Formula & Case & Functional & Remark & Result \\
\hline
Al-doped ZnTe (F-43m, 2.8×10²⁰ cm⁻³, 1.56% of Zn sites substituted) & periodic impurity array (q = 0), undoped r2SCAN+rVV10 latt. params., w/o SOC & LAK on r²SCAN geometries & not checked against measurements & number of free electrons per dopant 1 \\
GaP (F-43m) with a substitutional tin concentration of 1.5×10²¹ cm⁻³ (6.25% of the gallium sublattice) & neutral dopants in a periodic supercell, undoped r2SCAN lattice parameters, without SOC & HSE06 on r²SCAN geometries & not checked against measurements & number of free electrons per dopant 1; calculated band gap of the undoped host 2.263 eV \\
R3m-phase InGaZnO4 doped on the Zn site at B/(B + Zn) = 11.1 at.% (1.4×10²¹ B atoms/cm³) & Ga and Zn on separate crystal planes, periodically arranged neutral dopants, cell fixed to the undoped r2SCAN one, site point group m, spin-orbit interaction omitted & LAK on r²SCAN geometries & not checked against measurements; another form is close in energy, and other methods may prefer it & number of free electrons per dopant 1 \\
S-doped GaP (F-43m, 7.7×10²⁰ cm⁻³, 3.12% of P sites substituted) & neutral dopants in a periodic supercell, undoped r2SCAN lattice parameters, without SOC & TASK on r²SCAN geometries & not checked against measurements & number of free electrons per dopant 1 \\
2H-WSe2 (P63/mmc) with Cl on 2.08% of the Se sites (6.7×10²⁰ cm⁻³) & bulk layered crystal, periodic array of neutral dopants, at the undoped r2SCAN+rVV10 lattice, no spin-orbit coupling & LAK on r²SCAN+rVV10 geometries & not checked against measurements & number of free electrons per dopant 1 \\